Simulation summary

With HSE06 ΔSCF on r2SCAN+rVV10 geometries, we obtain for a C atom (in C8H21N2Sn; bonded to 3 H and N; one of 4 alike) of the adsorbed product of the step O-H* + Sn(tBu)(NMe2)3 → O-Sn(tBu)(NMe2)2* + HNMe2 on (101) face of alpha-cristobalite SiO2 carrying 4.9 hydroxyls per square nanometre as single silanols (coverage 0.61 per nm²) (remark: its lab check passed, but had no case like this; the product may have lower forms) a C 1s core ionization energy (relative to the vacuum level of the surface with no adsorbate, calibrated using one experimental peak) of 291.43 eV.
With PBEsol ΔSCF on r2SCAN+rVV10 geometries, we obtain for a C atom (bonded to 2 H and C, and to Hf of the surface) of intact adsorbed C2H4 on clean monoclinic HfO2(001) surface (coverage 0.95 per nm²) (remark: its lab check passed, but had no case like this; the surface is metastable, as it has a lower form; a bond of the surface opens) a C 1s core ionization energy (relative to the vacuum level of the surface with no adsorbate, calibrated using one experimental peak) of 288.82 eV.